Simulation summary

With RPBE//rev-vdW-DF2, we obtain for the surface reaction SiHBr_ads → SiH_ads + Br_ads on single-crystal Mo(321) (remark: no saddle, as the path falls straight to the products) an energy of the proposed path's top above the adsorbed reactant of 0.10 eV.

Calculations on RuCl₃* → RuCl₂* + Cl* on Ru(0001) with rev-vdW-DF2 (remark: this method missed its lab check; no saddle, as the path falls straight to the products; the top lies below the separated reactants or products) yield an energy of the proposed path's top above the adsorbed reactant of -0.08 eV.